DFT results

r²SCAN ΔSCF on r²SCAN+rVV10 geometries predicts that a C atom (bonded to O and 2 C) of intact adsorbed acetone on fluorinated monoclinic HfO₂(-111) surface (18.3 F/nm²) (surface coverage 0.76 nm⁻²) (remark: not checked against measurements; the surface is metastable, as it has a lower form; a bond of the surface opens; less sure, as electrons probably drifted into a level that the hole pulls down) has a core-level C 1s binding-energy shift (relative to C bonded to O and 2 C in gaseous acetone) of 1.38 eV and a final-state (screening) part of the C 1s shift (relative to C bonded to O and 2 C in gaseous acetone) of -1.53 eV.